First-principles data

| Formula | Symmetry | Functional | Result |
|---|---|---|---|
| barium palladium phosphide (Ba2Pd5P) | I4mm | DFT-r2SCAN | interband ε2 (0.5 eV) 15; interband ε2 (0.75 eV) 16; interband ε2 (1 eV) 9.9; interband ε2 (1.25 eV) 10; interband ε2 (1.5 eV) 14; interband ε2 (2 eV) 15 |
| InTe3 | Cmcm | r2SCAN+rVV10 | interband ε2 (0.5 eV) 70; interband ε2 (0.75 eV) 27; interband ε2 (1 eV) 20; interband ε2 (1.25 eV) 21; interband ε2 (1.5 eV) 23; interband ε2 (2 eV) 21 |
| ScCu4ZnAl2 | R-3m | DFT-r2SCAN | interband ε2 (3 eV) 12; interband ε2 (5 eV) 6.5 |
| niobium nickel aluminum nitride (Nb3NiAl2N) | Fd-3m | DFT-r2SCAN | interband ε2 (3 eV) 15; interband ε2 (5 eV) 10 |